Crystal & System & Method & Remark & N$_{contacts}$/A for Hf(film)–Al(electrode) [per nm²] & Length of the shortest contact between hafnium in the film and aluminum in the electrode [Å] & Average Hf–Al contact length (Hf in the film, Al in the electrode) [Å] & N$_{contacts}$/A for Hf(film)–Ir(electrode) [per nm²] & Length of the shortest contact between hafnium in the film and iridium in the electrode [Å] & Average Hf–Ir contact length (Hf in the film, Ir in the electrode) [Å] \\
\hline
short-circuited metal-ferroelectric-metal capacitor with (001)-oriented Pca21 HfO$_{2}$ and IrAl(110) electrodes & 8 cation planes thick, CsCl-type IrAl strained to fit the film, abrupt single-domain model, polarization counted from cubic fluorite, at the interface that the polarization points away from & r²SCAN+rVV10 & not checked against measurements & 11.5 & 2.92 & 3.19 & 12.7 & 2.97 & 3.30 \\